Computed values

According to PET-MAD-S 1.6 (machine-learned potential), Al$_{3}$InP$_{2}$Sb$_{2}$ (space group Cm) has a G$_{VRH}$ of 30.23 GPa, an E$_{VRH}$ of 77.60 GPa, a maximum phonon frequency at Γ (simulation cell) of 409.9 1/cm, a polycrystalline Poisson's ratio ν (Hill average) of 0.283, a Vickers hardness (empirical model) of 4.565 GPa and a speed of sound (longitudinal, polycrystalline) of 5.005 km s⁻¹.